First-principles data

[transition-state theory on r2SCAN+rVV10 (no better than guessing on published processes)] pair of bare Ru(0001) and, as its reference, amorphous HfO2 with 6.7 OH/nm², initial uptake of tricarbonyl(trimethylenemethane)ruthenium after the inhibitor butanal (100 Pa; a full layer wherever it stays), precursor at 10 Pa (remark: this method missed its lab check on sticking probabilities; first steps on ideal surfaces, not a film's selectivity; one patch of a glass that a learned potential made; the limits are for a further step that takes 1 s or no time; this approach missed its lab check on selectivity; uptake on HfO2 is rough; uptake on Ru(0001) may be too high): log10 uptake-rate ratio, Ru(0001) over HfO2, at 150 °C (lower bound) = -0.9, log10 uptake-rate ratio, Ru(0001) over HfO2, at 250 °C (lower bound) = -0.7, log10 uptake-rate ratio, Ru(0001) over HfO2, at 350 °C (lower bound) = -0.5, upper limit of log10 of the uptake rate on Ru(0001) over that on HfO2 at 150 °C = 0.8, upper limit of log10 of the uptake rate on Ru(0001) over that on HfO2 at 250 °C = 2.2, upper limit of log10 of the uptake rate on Ru(0001) over that on HfO2 at 350 °C = 1.7